formula  symmetry  system  functional  remark  surface energy σ [J m-2]
Zr6PdIn  No. 139  (100) face, 6.6 Å film  WC  doubtful: it includes the strain energy of another functional's geometry  1.8
Sc2MnC2  No. 12  (010) face, 9.3 Å film  MACE-MPA-0 (machine-learned potential)  -  1.4